At the optB88-vdW//PBE0-D3(BJ) level, the gas-phase reaction Al(CH3O)Cl2 → AlHCl2 + HCHO (remark: the same calculation in ωB97M-V missed its lab check on main-group barriers; the saddle lies below the separated products) shows an Eyring activation enthalpy at 298 K (single step) of 165.7 kJ/mol.
At the optB88-vdW//rev-vdW-DF2 level, Ta(NH3)I3* → Ta(NH2)(HI)I2* on the N-terminated ε-TaN(10-11) surface (remark: this method puts whole depositions too far uphill) shows a reaction energy for separately adsorbed reactants and products of 1.40 eV.
According to r2SCAN, tetragonal Hf0.5Zr0.5O2 in P42/nmc with La at 3.12% and Y at 3.12% of the cation sites and O vacancies at 1.56% of the O sites for charge neutrality (stress-free, one quasi-random Hf15Zr15LaYO63 cell) (remark: not checked against measurements; the tetragonal cell is distorted, and is tetragonal only on average; the cell is held, and may deform if free) has a one third of the trace of the optical dielectric tensor of 4.82.
According to r²SCAN+rVV10, antipolar orthorhombic (Pbca) ZrO2 with Si on 12.5% of the cation sites, with the dopants filling adjacent cation planes in turn, normal to the polar phase's c axis (stress-free, Zr28Si4O64 cell) (remark: not checked against measurements) has a short lattice constant of the pseudocubic cell of 5.020 Å, a middle pseudocubic lattice parameter of 5.050 Å and a longest edge of the pseudocubic cell of 5.225 Å.
At the HISS + transition-state theory with a kT/h prefactor level, Si DB with N_2O backbonding near the Si4O5N2/Si(001) interface (1.9 Å into the amorphous Si4O5N2 from interface 1, total charge 0, reaction: Si-H + H′2 → Si-H′ + HH′) (remark: one path at one site in one model; not checked against measurements) shows a log10 of the forward rate constant (s⁻¹) from the ZPE-corrected barrier at 125 °C of -24.8, a log10 of the forward rate constant (s⁻¹) from the ZPE-corrected barrier at 400 °C of -9.2, a log10 of the ZPE-corrected reverse rate constant in s⁻¹ at 125 °C of -25.4 and a log10 of the ZPE-corrected reverse rate constant in s⁻¹ at 400 °C of -9.5.
According to HSE06 on r²SCAN+rVV10 geometries, the 180° polarization domain wall on (11-20) in wurtzite-structure BeO (the armchair inversion boundary, at -2% biaxial strain across the polar axis) (remark: not checked against measurements) has a domain-wall energy of 259.7 mJ/m² and an energy barrier for domain-wall motion by one step, per unit area of 333.7 mJ/m².
At the HSE06 level, the Hf self-interstitial in monoclinic hafnium dioxide (charge +1, spin 1/2, about C1 symmetry, nucleus: O with 4 Hf at 2.11 to 2.23 Å, 2.14 Å from the atom with the most spin) shows a ¹⁷O Fermi contact term of -0.09 MHz, an electron–nuclear dipolar coupling constant T for ¹⁷O (A∥ = A_iso + 2T) of -4.36 MHz, a ¹⁷O quadrupolar coupling constant CQ of 1.25 MHz, an EFG asymmetry parameter η of 0.27, an integrated spin magnetization in the atom's Voronoi volume of 0.052 electrons and a l = 1 component of the spin population in the atom's PAW sphere of 0.008 electrons.
At the ωB97M-V//r²SCAN+rVV10 level, EtSH adsorbed on fluorinated rutile TiO2(110), with 5.2 terminal F and 5.2 bridging F per nm² (coverage 0.87 per nm², intact) (remark: not checked against measurements; depends on the slab's thickness; the surface is metastable, as it has a lower form) shows a ΔE_ads (negative means binding) of -0.25 eV.